DFT results

Within rev-vdW-DF2, an ordered monolayer of the carboxylic acid C13H23F3O2 (R-COOH → RCOO* + ½ H2, R = 12,12,12-trifluorododecyl) on clean copper (111) surface (3.64 × 10¹⁴ molecules/cm², 1 per cell) (remark: not checked against measurements) is found to have a SAM formation energy per molecule vs the unfunctionalized surface and gas-phase precursor (negative if exothermic) of -1.52 eV, a monolayer formation energy per unit area from the uncoated surface and the gas (negative if favourable) of -5.5 eV/nm² and a substrate work function before coating of 5.07 eV.

Within BEEF-vdW on rev-vdW-DF2 geometries, an ordered monolayer of the thiol C11H25NS (R-SH → RS* + ½ H2, R = 11-aminoundecyl) on clean gold (111) surface (5.49 × 10¹⁴ molecules/cm², 2 per cell) (remark: not checked against measurements; without the metal adatoms that real thiolates bind; without the herringbone reconstruction) is found to have a SAM formation energy per molecule vs the unfunctionalized surface and gas-phase precursor (negative if exothermic) of -0.55 eV.

Within optB88-vdW on rev-vdW-DF2 geometries, an ordered monolayer of the carboxylic acid C19H38O2 (R-COOH → RCOO* + ½ H2, R = octadecyl) on bare Mo(110) (4.09 molecules per nm², 2 per cell) (remark: not checked against measurements; a carboxylate has bent over, and binds through its carbon too) is found to have a SAM formation energy per molecule vs the unfunctionalized surface and gas-phase precursor (negative if exothermic) of -4.45 eV.

An ordered monolayer of the thiol C2H6S (R-SH → RS* + ½ H2, R = ethyl) on bare W(110) (3.54 molecules per nm², 1 per cell) was studied in rev-vdW-DF2 (remark: not checked against measurements), where its SAM formation energy per molecule vs the unfunctionalized surface and gas-phase precursor (negative if exothermic) equals -2.57 eV, its monolayer formation energy per unit area from the uncoated surface and the gas (negative if favourable) equals -9.1 eV/nm² and its substrate work function before coating equals 5.07 eV.